{"compound": "barium scandium aluminum oxide (Ba₂Sc₅Al₃O₂)", "space_group": "No. 139", "method": "PBEsol", "computed band gap [eV]": 0.00}
{"compound": "rubidium strontium oxide (Rb₂SrO₂)", "space_group": "No. 60", "method": "HSE06", "net magnetic moment [μB per atom]": 0.00}
{"compound": "cobalt aluminide", "space_group": "No. 198", "method": "r2SCAN", "energy of the cheapest swap of two unlike atoms [eV]": 1.22}
{"compound": "AlAs₂LiSe₂Sr₃(10-1) surface", "space_group": "No. 10", "method": "r²SCAN+rVV10", "surface energy [J/m²]": 0.68}